| formula | method | remark | refractive index at 633 nm |
|---|---|---|---|
| amorphous In68Ga32 oxide | r2SCAN with HSE06's shift | a learned potential made the glass | 2.077 |
| melt-quenched amorphous In2O3-SiO2-Ga2O3 (molar ratio 61.7:33.3:5) | r2SCAN with HSE06's shift | a learned potential made the glass | 1.960 |
| melt-quenched amorphous Si0.67H0.33 (1.901 g/cm3) | r2SCAN with HSE06's shift | a learned potential made the glass; this method failed a lab check: refractive index | 3.353 |